DFT results

- F2 adsorbate on a clean bixbyite In2O3(111) slab, coverage 0.56 per nm², intact: r²SCAN+rVV10 (remark: at best metastable, as a reacted form is lower in r2SCAN+rVV10) deformation energy of the substrate 0.07 eV, energy cost of distorting the adsorbate from its free geometry to its adsorbed geometry 0.34 eV, interaction energy of the deformed adsorbate and surface -0.79 eV, dispersion component of the adsorption energy from the nonlocal correlation functional -0.11 eV, zero-point energy change upon adsorption (ΔZPE) 0.01 eV, highest harmonic wavenumber of the adsorbate 559 cm-1
- SiH2I2 on clean hexagonal La2O3(0001), coverage 0.83 per nm², intact: r²SCAN+rVV10 (remark: at best metastable, as a reacted form is lower in r2SCAN+rVV10) deformation energy of the substrate 0.54 eV, energy cost of distorting the adsorbate from its free geometry to its adsorbed geometry 1.30 eV, interaction energy of the deformed adsorbate and surface -3.28 eV, dispersion component of the adsorption energy from the nonlocal correlation functional -0.37 eV, zero-point energy change upon adsorption (ΔZPE) 0.03 eV, highest harmonic wavenumber of the adsorbate 2030 cm-1